First-principles data

1. TaW3S7Te (P3m1), I substituting for S (site 4 of 7), 1 in 28: rVV10 density of states N(E) averaged over approximately E<sub>F</sub> ± 0.4 eV 0.316 states/eV per atom
2. Mg<sub>2</sub>Rh<sub>5</sub>GaB<sub>2</sub> (P4/mbm), Zn substituting for Ga (ZnGa), 1 out of 4: LDA (VWN) density of states N(E) averaged over approximately E<sub>F</sub> ± 0.4 eV 0.309 states/eV per atom
3. Sc<sub>8</sub>C<sub>4</sub>N (R-3m), Si substituting for C (SiC) (site 2 of 2), 6.25% Si-doped: DFT (LDA) (remark: doubtful: the average over energy may be far from the value at the Fermi level itself, and can even change the other way) density of states N(E) averaged over approximately E<sub>F</sub> ± 0.4 eV 0.650 states/eV per atom
4. CaAuBi2 (P4/nmm), neutral O interstitial, 32-atom cell: DFT-r2SCAN density of states N(E) averaged over approximately E<sub>F</sub> ± 0.4 eV 0.471 states/eV per atom